Simulation summary

formula & system & functional & remark & Gibbs free energy change at 25 °C on going from the separated reactants to transition state 4 (breaking of the Si-O bond) [kJ mol⁻¹] \\
\hline
aqueous reaction Si(NH$_2$)F$_2$-NHSiH$_3$ + HF + H$_3$PO$_4$ (Si–N cleavage, silicon nitride cluster model) & explicit solvation by 3 extra waters, 1 molar etchant in preassociated form, associative channel & ωB97M-V/C-PCM//B3LYP-D4 & this method missed its lab check; no saddle was found, so a constrained structure stands in for it; in ωB97M-V/SMD it lies below a neighboring minimum, so is no barrier from that side & -13.8 \\